First-principles data

At the r2SCAN meta-GGA level, an O atom (bonded to 1 In and 3 Zn; to 2 In and 2 Zn without the defect; 2.86 Å from the defect) at an O vacancy holding one H (charge -1; as H on metal; the missing O was bonded to 3 In and 1 Ga; nearest metals Ga at 2.0 Å, In at 2.2 Å, In at 2.3 Å, In at 2.7 Å and In at 3.0 Å) in a-InGaZnO$_{4}$ at a low density of 5.53 g/cm³ (remark: not checked against measurements; a learned potential made the glass; metals trap two of the electrons, and in HSE06 such forms are almost never as stable as charge +1; without the cell's charged background, about 0.2 eV higher per unit of positive charge; with the core hole its sign may differ) shows a ΔE$_{B}$(O 1s, initial state) with respect to the pristine-film O average of -0.15 eV and an initial-state contribution to the O 1s binding energy shift, referenced to the same atom with no defect present of 0.04 eV.